PET-OMat-S+D3(BJ) (machine-learned potential) gives tetragonal KH2N(100) (P4_2/ncm) (9.9 Å thick layer) a surface energy γ of 0.19 J m-2.

LDA predicts that rhombohedral AlScY2O6(11-20) (R-3) (10.9 Å thick layer) (remark: doubtful: it includes the strain energy of another functional's geometry) has a surface energy γ of 1.50 J m-2.

MACE-MPA-0 (machine-learned potential) predicts that hexagonal GaAg2(10-10) (P-62m) (20.3 Å thick layer) has a surface energy γ of 0.75 J m-2.

r²SCAN gives the (100) surface of GeSiO4 (P-421m) (8.7 Å film) (remark: doubtful: it includes the strain energy of another functional's geometry) a surface energy γ of 1.27 J m-2.